harmonic transition-state theory on r²SCAN+rVV10//rev-vdW-DF2 predicts that the dissociation of adsorbed Si$_{2}$H$_{6}$ into adsorbed SiH$_{3}$SiH$_{2}$ and H on Cl-precovered Mo(321) (7.2 Cl atoms per nm²) (1.11 nm² of surface per periodic cell) (remark: the same calculation in rev-vdW-DF2 missed its lab check on clean surfaces' barriers; the layer rearranges into a higher form than its reference, and a lower one may exist; an adsorbate has partly split; an adsorbed state may be short-lived) has a log10(k$_{rev}$/s⁻¹) at 300 °C, per site at unit coverages of -1.3.

ωB97X-D3(BJ) predicts that the ligand-exchange pathway from TaH$_{3}$Br$_{2}$ + SiH$_{4}$ to TaH$_{4}$Br + SiH$_{3}$Br in the gas phase has a new Ta–H bond length in the first product of 1.76 Å, a MBO of the newly formed Ta–H bond in product 1 of 0.97, a net atomic charge of Ta in the first product by Hirshfeld partitioning of 0.56 e, a newly formed Si–Br bond distance in product 2 of 2.21 Å, a Mayer bond order of the new Si-Br bond in the second product of 1.13 and a Hirshfeld charge on Si in the second product of 0.31 e.

rev-vdW-DF2 predicts that the band of the Zn-O stretch of O bonded to Hf and Zn (one mode per cell) at the reacting site after the step Zn-O-H* + Hf(NMe2)4 → Zn-O-Hf(NMe2)3* + HNMe2 (earlier: ZnMe2 binds at O-H and loses Me as CH4, then H2O replaces the grafted group's Me with OH, releasing CH4) on Q³ α-cristobalite SiO$_{2}$(101) surface (4.9 SiOH nm⁻²) (cell covering 1.6 square nanometres) (remark: the product may have lower forms) has a mean internuclear distance r of the bonds taking part in the stretch of 1.985 Å.

r²SCAN with half a core hole gives an O atom (neighbours Ga at 1.88 Å (which has 4 O), Zn at 2.14 Å (4 O), In at 2.14 Å (5 O), In at 2.18 Å (6 O); 2.6 Å from the defect) at an O vacancy (charge 0; the missing O was bonded to 2 In and 2 Zn; nearest metals Zn at 1.4 Å, Zn at 1.5 Å, In at 2.4 Å, In at 2.6 Å and Zn at 3.6 Å) in amorphous phase of In-Ga-Zn-O with 3:1:1 cation stoichiometry (remark: such values missed their lab check; a learned potential made the glass) an oxygen K-edge absorption threshold shift ΔE relative to the same atom in the absence of the defect of -0.59 eV and a change in oxygen K-edge X-ray absorption centroid energy from that of the same atom without the defect of -0.18 eV.

HSE predicts that Nb on Hf's site next to Si on Hf's site in monoclinic HfO2 (P21/c) (charge -2, spin 1/2, about C1 symmetry, nucleus: Nb with 7 O at 2.09 to 2.30 Å, part of the defect and with the most spin) (remark: transition-metal guests' couplings missed their lab check; may be spin-contaminated; much of the isotropic part may be the PAW potential's error; the PAW potential put a test molecule's isotropic part far off; the orbital term is left out, and may be large) has an isotropic HFCC of niobium-93 of -521 MHz.

HSE06-D3(BJ)//r²SCAN+rVV10 predicts that the reaction O-InMe2* + O3 → O-InMe(OOOMe)* (oxidant's insertion; following O-H* + InMe3 → O-InMe2* + CH4; the grafted In is bonded to one O and one OH of the surface) on hydroxylated bixbyite In2O3(111), with 3.4 bridging OH per nm² (1.78 nm² cell) (remark: not checked against measurements) has an E$_{rxn}$ (product vs. separated reactants) of -3.02 eV.

r²SCAN predicts that a substitutional O impurity at the N site adjacent to a substitutional Be impurity at the Al site (O$_{N}$–Be$_{Al}$) in AlN (charge 0, Cs symmetry, local vibrational mode: the only one, in a phonon gap) has a fraction of the mode's kinetic energy localized on the defect's O atom of 0.43, a fractional contribution to the kinetic energy of the mode from one aluminum atom located 1.86 Å from the defect oxygen of 0.08, a mode kinetic energy fraction on Al at 1.85 Å from the defect O atom (higher value of 2 such neighbors) of 0.06, a fractional contribution to the mode kinetic energy from a N atom in the neighbourhood of the defect of 0.06, a fractional contribution to the mode's kinetic energy from the smaller contributor of 2 aluminum atoms 1.85 Å from the defect's oxygen of 0.04 and a tilt of the defect O atom's oscillation direction away from the c-axis of 22 degrees.

LAK on r²SCAN geometries gives a Zn atom (with a share of the trapped electrons; neighbours O at 1.95, 2.00 and 2.09 Å; nearest metal Zn at 2.59 Å; 4.69 Å from the defect) at interstitial H (charge -1; as a hydroxyl; nearest metals Zn at 2.3 Å, Zn at 2.5 Å, Zn at 2.5 Å, Zn at 2.6 Å and Ga at 2.9 Å) in amorphous phase of In-Ga-Zn-O with 1:1:4 cation stoichiometry (remark: such values missed their lab check; a learned potential made the glass; it may ionize in a larger cell; metals trap two of the electrons, and in HSE06 such forms are almost never as stable as charge +1; includes a lasting rearrangement of the glass) a zinc-67 quadrupolar coupling C_Q of 20.7 MHz and an EFG tensor asymmetry of 0.74.

DD-RSH-CAM predicts that a substitutional Ir impurity at the Al site (Ir$_{Al}$) in ordered AlSb$_{0.5}$As$_{0.5}$ (P$\bar{4}$m2) (ordered alloy) has a highest stable charge state of 1 e and a minimum stable charge state of -1 e.

transition-state theory with Eckart tunneling on PBE0-D3(BJ)//ωB97X-D3(BJ) gives W(OH)2Cl4 + H2O → W(OH)3Cl3 + HCl (gas-phase protonolysis) (remark: the same calculation in ωB97M-V missed its lab check on rates) a log₁₀ of the second-order rate constant (cm³ molecule⁻¹ s⁻¹) in the infinite-pressure limit at 100 °C of -23.5, a log₁₀ of the second-order rate constant (cm³ molecule⁻¹ s⁻¹) in the infinite-pressure limit at 200 °C of -21.5, a log₁₀ of the second-order rate constant (cm³ molecule⁻¹ s⁻¹) in the infinite-pressure limit at 300 °C of -20.2 and a log₁₀ of the second-order rate constant (cm³ molecule⁻¹ s⁻¹) in the infinite-pressure limit at 400 °C of -19.2.

r²SCAN with HSE06 band edges predicts that Sb on Se's site in MgZn7Se8 (F-43m) (an ordered alloy, on the 16e site with 4 Zn neighbours at a mean 2.47 Å) (remark: this method missed its lab check) has a highest stable charge state of 1 e and a minimum stable charge state of -1 e.

ωB97X-D3(BJ) predicts that the reactant complex of the gas-phase ligand exchange AlH(CH3)2 + Al(N(CH3)2)3 → Al(N(CH3)2)(CH3)2 + AlH(N(CH3)2)2 (spin multiplicity 1) has an Al–H distance (bond broken in the reaction) of 1.59 Å, a Mayer bond index of the Al-H bond that the reaction cleaves of 0.98, an Al–N distance (bond broken in the reaction) of 1.95 Å, a Mayer bond index of the Al-N bond that the reaction cleaves of 0.66, an Al–N distance (bond formed in the reaction) of 1.94 Å and an Al–N Mayer BO (bond made in the reaction) of 0.62.